First-principles data

formula; case; theory; remark; initial-state O 1s binding-energy shift (relative to its element's mean in the defect-free film) [eV]; initial-state O 1s binding-energy shift (relative to the same atom without the defect) [eV]
reduced-density amorphous InGaZnO₄ (ρ = 4.75 g cm⁻³); "O atom (bonded to 1 In and 2 Ga; 2.76 Å from the defect) at an O vacancy holding one H (charge -1; as H on metal; the missing O was bonded to 2 In and 1 Ga; nearest metals Ga at 1.6 Å, In at 2.3 Å, Ga at 3.3 Å, In at 3.6 Å and In at 3.7 Å)"; r2SCAN; "not checked against measurements; a learned potential made the glass; metals trap two of the electrons, and in HSE06 such forms are almost never as stable as charge +1; without the cell's charged background, about 0.2 eV higher per unit of positive charge; with the core hole its sign may differ"; 0.20; 0.01